When orthorhombic MgScZn3 (001) in Cmcm (8.7 Å thin film) is calculated with r2SCAN, the surface energy σ is 1.38 J/m2. When tetragonal PdTl2Br2Cl4 in I4/mmm is calculated with r2SCAN, the hole conductivity effective mass (directional harmonic mean) is 1.087 m_e.